Formula & Space group & expt. & Method & Remark & Result \\
\hline
ZnGeTeO6 & P312 & - & r2SCAN & - & effective hole mass m_h* along the direction of largest mass 14.204 m_0; energy separation to the next band at the valence band maximum 0.40 eV \\
K2CdSn & Cmcm & - & r2SCAN+rVV10 & - & effective hole mass m_h* along the direction of largest mass 2.26 m_0; energy separation to the next band at the valence band maximum 0.60 eV; minimum energy separation to the next conduction band for states near the CBM 0.57 eV; minimum energy spacing between the highest and second-highest valence bands near the band edge 0.50 eV; mean effective mass m* of the heavier charge carrier 0.76 m_0; contrast between the preferred directions of electrons and holes 5.0 \\
MnSbS2Br & C2/m & - & r2SCAN+rVV10 & - & effective hole mass m_h* along the direction of largest mass 4.55 m_0; energy separation to the next band at the valence band maximum 0.22 eV; minimum energy separation to the next conduction band for states near the CBM 0.31 eV; minimum energy spacing between the highest and second-highest valence bands near the band edge 0.15 eV \\
AuCrS2 & R-3m & - & r2SCAN & - & effective hole mass m_h* along the direction of largest mass 0.85 m_0; energy separation to the next band at the valence band maximum 0.00 eV; minimum energy separation to the next conduction band for states near the CBM 0.54 eV; minimum energy spacing between the highest and second-highest valence bands near the band edge 0.00 eV \\
RbSc5Te8 & C2/m & - & r2SCAN+rVV10 & - & effective hole mass m_h* along the direction of largest mass 1.14 m_0; energy separation to the next band at the valence band maximum 0.10 eV; minimum energy separation to the next conduction band for states near the CBM 0.22 eV; minimum energy spacing between the highest and second-highest valence bands near the band edge 0.01 eV; N_v*K* (electrons) 3.7 \\
CaGa2P2 & P63/mmc & - & r2SCAN+rVV10 & - & effective hole mass m_h* along the direction of largest mass 0.38 m_0; energy separation to the next band at the valence band maximum 1.46 eV; minimum energy separation to the next conduction band for states near the CBM 0.00 eV; minimum energy spacing between the highest and second-highest valence bands near the band edge 1.36 eV; mean effective mass m* of the heavier charge carrier 0.35 m_0; contrast between the preferred directions of electrons and holes 25.1 \\
rocksalt MnTe & - & MnTe (hexagonal, P63/mmc): hole mass = 0.35 m_e (single crystal, 2.5e+17 carriers per cm³, 100 K, p-type, from thermopower and resistivity) & r2SCAN+rVV10 & - & effective hole mass m_h* along the direction of largest mass 0.28 m_0; energy separation to the next band at the valence band maximum 0.00 eV; minimum energy separation to the next conduction band for states near the CBM 0.41 eV; minimum energy spacing between the highest and second-highest valence bands near the band edge 0.00 eV \\
SbSeBr & P3m1 & - & r2SCAN+rVV10 & - & effective hole mass m_h* along the direction of largest mass 1.00 m_0; DOS effective mass m_d* for holes 2.00 m_0; energy separation to the next band at the valence band maximum 1.68 eV; minimum energy spacing between the highest and second-highest valence bands near the band edge 1.53 eV; average in-plane hole effective mass 1.00 m_0 \\
CdNiBr4 & R-3m & - & r2SCAN+rVV10 & or more & effective hole mass m_h* along the direction of largest mass 50 m_0 \\
Ca3MgSi2 & Pmn21 & - & r2SCAN+rVV10 & - & effective hole mass m_h* along the direction of largest mass 1.48 m_0; energy separation to the next band at the valence band maximum 0.35 eV; minimum energy separation to the next conduction band for states near the CBM 0.00 eV; minimum energy spacing between the highest and second-highest valence bands near the band edge 0.26 eV; mean effective mass m* of the heavier charge carrier 0.45 m_0; contrast between the preferred directions of electrons and holes 43.7 \\
YAgSe2 & P212121 & - & r2SCAN & - & effective hole mass m_h* along the direction of largest mass 0.86 m_0; energy separation to the next band at the valence band maximum 0.37 eV; minimum energy separation to the next conduction band for states near the CBM 0.00 eV; minimum energy spacing between the highest and second-highest valence bands near the band edge 0.26 eV \\
MgZnGe2As4 & I-4 & - & r2SCAN+rVV10 & - & effective hole mass m_h* along the direction of largest mass 0.42 m_0; energy separation to the next band at the valence band maximum 0.13 eV; minimum energy separation to the next conduction band for states near the CBM 0.54 eV; minimum energy spacing between the highest and second-highest valence bands near the band edge 0.06 eV; abs(E_c↑ − E_c↓) 0.00 eV; abs(E_v↑ − E_v↓) 0.00 eV \\
Mg6SbAsN2 & P4/mmm & - & a calculation of effective masses (r2SCAN on HSE06's structure, without spin-orbit coupling) & - & effective hole mass m_h* along the direction of largest mass 0.82 m_0; energy separation to the next band at the valence band maximum 0.00 eV; minimum energy spacing between the highest and second-highest valence bands near the band edge 0.00 eV; mean m* of the heavier charge carrier (r²SCAN) 0.44 m_0 \\
antifluorite K2PdCl6 & - & - & r2SCAN+rVV10 & - & effective hole mass m_h* along the direction of largest mass 1.73 m_0; energy separation to the next band at the valence band maximum 0.00 eV; minimum energy separation to the next conduction band for states near the CBM 0.91 eV; minimum energy spacing between the highest and second-highest valence bands near the band edge 0.00 eV; max(m_e*, m_h*) over all directions 1.73 m_0; DOS effective mass (electron or hole, whichever is larger) 6.96 m_0 \\
Cs3Ag2Ge2Cl9 & Cm & - & r2SCAN & or more & effective hole mass m_h* along the direction of largest mass 50 m_0 \\
MgCN2 & R-3m & - & r2SCAN & - & effective hole mass m_h* along the direction of largest mass 1.691 m_0; energy separation to the next band at the valence band maximum 0.00 eV \\
Mg2CdAs2 & P3m1 & - & r2SCAN+rVV10 & - & effective hole mass m_h* along the direction of largest mass 1.24 m_0; energy separation to the next band at the valence band maximum 0.14 eV; minimum energy separation to the next conduction band for states near the CBM 0.91 eV; minimum energy spacing between the highest and second-highest valence bands near the band edge 0.04 eV; abs(E_c↑ − E_c↓) 0.00 eV; abs(E_v↑ − E_v↓) 0.00 eV \\
ScGaN2 & P3m1 & - & r2SCAN+rVV10 & - & effective hole mass m_h* along the direction of largest mass 1.54 m_0; energy separation to the next band at the valence band maximum 0.00 eV; minimum energy separation to the next conduction band for states near the CBM 1.63 eV; minimum energy spacing between the highest and second-highest valence bands near the band edge 0.00 eV; limited electron DOS mass 2.00 m_0 \\
HfZrSe2S4 & Pm & - & r2SCAN+rVV10 & or more & effective hole mass m_h* along the direction of largest mass 50 m_0 \\
Cu2GaBSe4 & I-4 & - & r2SCAN & - & effective hole mass m_h* along the direction of largest mass 0.89 m_0; energy separation to the next band at the valence band maximum 0.12 eV; minimum energy separation to the next conduction band for states near the CBM 0.66 eV; minimum energy spacing between the highest and second-highest valence bands near the band edge 0.06 eV; mean effective mass m* of the heavier charge carrier 0.80 m_0 \\
Ta2Ni3S8 & Pbam & - & r2SCAN & - & effective hole mass m_h* along the direction of largest mass 3.01 m_0; energy separation to the next band at the valence band maximum 0.00 eV; minimum energy separation to the next conduction band for states near the CBM 0.00 eV; minimum energy spacing between the highest and second-highest valence bands near the band edge 0.00 eV; abs(E_c↑ − E_c↓) 0.00 eV; abs(E_v↑ − E_v↓) 0.00 eV \\
Ca2BeN2 & I4/mmm & - & r2SCAN & - & effective hole mass m_h* along the direction of largest mass 15.13 m_0; energy separation to the next band at the valence band maximum 0.00 eV; minimum energy separation to the next conduction band for states near the CBM 1.50 eV; minimum energy spacing between the highest and second-highest valence bands near the band edge 0.00 eV \\
CaAgP & P63/mmc & - & r2SCAN+rVV10 & - & effective hole mass m_h* along the direction of largest mass 0.776 m_0; energy separation to the next band at the valence band maximum 0.00 eV; limited electron DOS mass 1.62 m_0 \\
NaNbO2 & P63/mmc & - & r2SCAN & - & effective hole mass m_h* along the direction of largest mass 1.41 m_0; energy separation to the next band at the valence band maximum 0.48 eV; minimum energy separation to the next conduction band for states near the CBM 0.04 eV; minimum energy spacing between the highest and second-highest valence bands near the band edge 0.23 eV; mean effective mass m* of the heavier charge carrier 1.56 m_0 \\